Computed values

LaFe4Sn6 (No. 121) by DFT (r2SCAN) → mean Bader basin volume (La) 23.2 Å³, mean Bader basin volume (Fe) 13.7 Å³, mean Bader basin volume (Sn) 25.7 Å³
Y3PS6 (Cmc21) by DFT (r2SCAN) → mean Bader basin volume (Y) 14.9 Å³, mean Bader basin volume (P) 18.6 Å³, mean Bader basin volume (S) 29.1 Å³